Computed values

[r²SCAN, averaged at 300 K] CaGaBr3 in R3c: mean hole effective mass m_h* = 1.66 m0
[r²SCAN+rVV10, averaged at 300 K] CsIO3 in R3m: mean hole effective mass m_h* = 1.10 m0